DFT results

Compound	Symmetry	Case	Functional	Remark	Result
Ga₄NPAs₂	P4̄m2, #115	-	HISS	-	calculated largest Eg near the Fermi energy 1.170 eV; calculated HOMO-LUMO gap 1.170 eV
PtY₃Mg₃Si₂ (101̄0)	P6̄2m, #189	12.4 Å slab	r2SCAN+SOC	-	density of states N(E) averaged over approximately EF ± 0.2 eV 0.368 states/eV per atom
SnPtS (100)	Pca2₁, #29	9.2 Å slab	HSE12	doubtful: the k-points may have missed a band edge, or a crossing of bands	calculated smallest direct gap 0.959 eV
Mo₂ZnMgN₄	P3̄m1, #164	neutral V_N defect (next to 3 Mg and 3 Mo), relative to the pure elements, supercell of 32 atoms	HSE	doubtful: it includes the strain energy of another functional's geometry	E_f 3.5 eV